DFT results

| compound | space group | case | theory | remark | result |
|---|---|---|---|---|---|
| L12 Pt3Fe | - | Rh_Fe, 1 in every 8 substituted | PET-OMat-S (machine-learned potential) | not the ground state | substitution energy 0.9 eV |
| SnAuBa | Imm2, orthorhombic | O_i⁰, supercell size: 24 atoms, reference: pure elements | TM | doubtful: it includes the strain energy of another functional's geometry | formation energy -3.2 eV |
| GaCsSe2 | C2/c, monoclinic | As_Se, 1 in every 16 substituted | PBEsol | - | substitution energy 2.1 eV |
| Rh2Pt | I4/mmm | neutral Rh vacancy, 27-atom cell | HSE06 | - | density of states within about 0.4 eV of the Fermi level 0.943 states/eV per atom |
| Sr2ScBiO6 | R-3 | - | HSE06 | - | volume 14 Å³/atom |
| wolframite-type GaTaO4 | P2/c | (001) surface, 5.0 Å film | LDA | doubtful: it includes the strain energy of another functional's geometry | surface energy 1.6 J/m2 |
| IrAuSn4 | P4/mmm | (101) surface, 3.8 Å film | r2SCAN | - | work function 4.3 eV |
| V2CdBr6 | - | neutral Br vacancy (next to 1 Cd and 2 V) in a sheet, 27-atom cell | r2SCAN+rVV10 | not the ground state; doubtful | electron affinity 5.6 eV |
| Al2PdPtBa | Cmme, orthorhombic | - | MACE-MPA-0 (machine-learned potential) | - | lowest optical phonon at the zone centre (negative if imaginary) 62.27 cm⁻¹ |
| ZnRhSr | - | (100) slab, about 9 Å thick, orientation given in the ordered crystal's axes, with copper in place of the outermost rhodium | rMS-RPBEl | doubtful | density of states within about 0.2 eV of the Fermi level 0.620 states/eV per atom |
| SnGa5Ba5 | P-6m2, hexagonal | Pb_Ga (3-fold site), 1 in every 20 substituted | SevenNet-0 (machine-learned potential) | - | substitution energy -0.1 eV |
| ZnCaF5 | C2/c, monoclinic | Al_Zn, 1 in every 4 substituted | AM05 | - | density of states within about 0.4 eV of the Fermi level 0.847 states/eV per atom |
| Al6CuLi3Ni2Zr6 | P-6, hexagonal | - | r2SCAN | - | density 5.017 g/cm³; mean distance to the nearest neighbour 2.581 Å; lattice constant a 6.559 Å; lattice constant c 8.094 Å; mean distance from Cu to its 9 nearest neighbours 2.713 Å; mean distance from Li to its 9 nearest neighbours 2.761 Å |
| AgZr2Sc2 | I4/mmm, tetragonal | - | HSE06 | - | density of states within about 0.2 eV of the Fermi level 1.177 states/eV per atom |
| Ti2CaO4 | Cmcm, orthorhombic | Sb_Ca, 1 in every 6 substituted | HSE06 | doubtful: the cell isn't fully relaxed | density of states within about 0.4 eV of the Fermi level 0.112 states/eV per atom |
| CdGePAs | C2, monoclinic | Sb_Ge, 1 in every 10 substituted | HSE06 | - | calculated widest gap near the Fermi level 0.788 eV; calculated gap between filled and empty levels 0.000 eV |
| TiS | I41md | Bi substituting for Ti, 1 in 18 | r2SCAN | - | lattice constant a 3.276 Å; lattice constant c 11.46 Å; mean distance from the doped site to its 6 nearest neighbours 2.712 Å; change in volume per atom 3.949 % |
| V3Ba2O9 | P21, monoclinic | Hf_V (site 3 of 3), 1 in every 6 substituted | r2SCAN | doubtful: differences from other cells or methods may come from unequal k-meshes, smearings or other settings | largest spin moment on one atom 0.832 μB |
| HgLiRb2F6 | Fm-3m, cubic | - | SevenNet-0 (machine-learned potential) | - | volume 16 Å³/atom |
| Ag2AsSe3(010) slab | Imm2, orthorhombic | 12.0 Å thick film | BLYP | - | density of states within about 0.2 eV of the Fermi level 0.441 states/eV per atom |
| SnIn3Zn4Ba2 | P-4m2, tetragonal | Al_Zn (site 2 of 3), 1 in every 16 substituted | r2SCAN | - | lattice constant a 4.707 Å; lattice constant c 11.53 Å; mean distance from the doped site to its 4 nearest neighbours 2.806 Å; change in volume per atom 0.151 % |
| Na2HOBr | P21/m, monoclinic | - | HLE16 | doubtful | hole mass (harmonic mean over directions) 1.522 m_e |
| RuB(110) slab | I41md, tetragonal | 4.0 Å thick film | optPBE-vdW | - | density of states within about 0.2 eV of the Fermi level 0.629 states/eV per atom |
| Ir3RuW4 | Fmm2, orthorhombic | - | r2SCAN | - | mean distance from Ru to its 12 nearest neighbours 2.765 Å |